Q: What does r2SCAN+D3(BJ) give for kawazulite (Bi2Te2Se) (+3% strain along [1-100], no Poisson relaxation)?
A: The frequency of the lowest Γ-point optical mode (negative values denote imaginary frequencies) is 34.19 cm⁻¹.

Task: estimate the PET-MAD-S 1.6 (machine-learned potential) result for monoclinic Au2ZnSnSe3S (Cm).
Answer: volume 25.0 Å³/atom

Task: estimate the PET-OMat-S (machine-learned potential) result for orthorhombic TaMoRhPt (Pmmm).
Answer: formation energy -0.46 eV per atom

Q: What does PBEsol+D3(BJ) give for monoclinic PbMg2ZnSe4 (Pm) (constrained to the PbCd2ZnSe4 lattice)?
A: The calculated minimum direct band gap is 1.516 eV.

Task: estimate the HISS result for cubic TiRuCoGa (F-43m) (at 4 gigapascals) (remark: doubtful).
Answer: calculated minimum direct band gap 0.761 eV

Task: estimate the DFT (LDA) result for monoclinic CaNi3ZnAl (P2/m).
Answer: formation energy -0.39 eV per atom

Q: What does DFT-r2SCAN give for monoclinic Ag2SnPbBr6 (Cm) (+2% biaxial strain in (001), no Poisson relaxation) (remark: without LO-TO splitting)?
A: The highest-frequency Γ mode without LO–TO splitting is 155 cm⁻¹.

Task: estimate the DFT-r2SCAN result for hexagonal NbAgRu (P63/mmc).
Answer: calculated density 10.32 g/cm^3, mean nearest-neighbour (NN) spacing 2.655 Å, a 4.526 Å, length of lattice vector c 5.476 Å and mean Ru-site bond distance (CN = 11) 2.819 Å

Task: estimate the DFT-HSE06 result for orthorhombic LuTaN2O (Fmm2).
Answer: calculated minimum direct band gap 2.996 eV

Task: estimate the DFT-r2SCAN result for tetragonal ZnAl2SiP4 (I-42m) (constrained to the ZnGa2SiP4 lattice) (remark: without LO-TO splitting).
Answer: highest-frequency Γ mode without LO–TO splitting 482 cm⁻¹

Task: estimate the r2SCAN+D3(BJ) result for monoclinic TiNbSe4 (P2/m).
Answer: a 6.134 Å, cell length b 3.504 Å, length of lattice vector c 6.083 Å, calculated density 5.800 g/cm^3, mean nearest-neighbour (NN) spacing 2.559 Å and mean Ti–neighbor distance (6 nearest neighbors) 2.554 Å

Q: What does MACE-MPA-0 (machine-learned potential) give for MgHgS2 (C2/m)?
A: The frequency of the lowest Γ-point optical mode (negative values denote imaginary frequencies) is 38.75 cm⁻¹.